Calculated properties

[DFT-PBEsol] WC-type hafnium nitride: unit-cell edge length a = 3.064 Å, unit-cell parameter c = 2.876 Å, ρ = 13.67 g/cm3, average nearest-neighbor distance ⟨dNN⟩ = 2.280 Å, avg. distance from Hf to its 6 NNs = 2.280 Å [observed: HfN (cubic, Fm-3m): density 13.9 g/cm³]
[DFT (LDA)] Sn₃Ge₅S₄Se₄ (Pm), 2D sheet, thickness of 2 layers: electron effective mass = 0.33 m₀
[DFT-PBEsol] ordered Ge₁.₅Si₁.₅N₄ (R3̄m), neutral nitrogen vacancy (next to 1 Ge and 3 Si), 28 atoms per supercell: computed maximum gap around the Fermi energy = 1.201 eV, computed energy gap between occupied and unoccupied states = 0.000 eV
[DFT-PBE] Ga2AlNP2 (Cm), (010) surface, 3.7 Å film: ionisation energy = 5.78 eV
[PW91] GaAl2B2N5 (Cm), Mg substituting for Al (site 1 of 2), 12.5% Mg: computed maximum gap around the Fermi energy = 3.066 eV, computed energy gap between occupied and unoccupied states = 0.000 eV
[DFT-r2SCAN] (010) CdHgZnTe₃ surface (Imm2), 9.0-Å-thick slab: E_vac − E_CBM = 3.86 eV
[HSE06@PBE] magnesium oxide, (110) surface slab, roughly 7 Å in thickness, outermost Mg sites occupied by Zn: E_vac − E_CBM = 4.45 eV
[DFT-PBEsol] (001) orthorhombic perovskite sodium zinc fluoride surface, 8.1-Å-thick slab: γ_surf = 0.50 J/m^2
[DFT-r2SCAN] Al3GaP4 (P-43m): computed band gap = 1.95 eV
[r2SCAN+rVV10] (100) YRu₂Si₂ surface (I4/mmm), 8.3-Å-thick slab: vacuum work function = 4.52 eV
[HSE06@PBE] vacancy-ordered double perovskite Cs2SnBr6 (Fm-3m): computed lowest direct bandgap = 2.369 eV
[RPBE] Pb₂CdS₂Se (P3m1), neutral selenium-on-lead antisite (next to 6 S), 24-atom supercell, referenced to the pure elements (remark: doubtful: it includes the strain energy of another functional's geometry): defect formation energy = 1.92 eV
[DFT-PBEsol] (101̄0) dihafnium sulfide surface (P6₃/mmc), 11.7-Å-thick slab (remark: doubtful: it includes the strain energy of another functional's geometry): γ_surf = 2.33 J/m^2
[HSE06@PBE] WMo₂S₆, 2D sheet: E_vac − E_CBM = 3.71 eV
[DFT-r2SCAN] (010) PdNiSi₂ surface (Pmc2₁), 5.9-Å-thick slab: γ_surf = 1.88 J/m^2
[WC] (001) silicon surface, H-terminated 8.2 Å slab: computed band gap = 1.38 eV [observed: bulk Si (cubic, Fd-3m): band gap 1.12 eV (298 K)]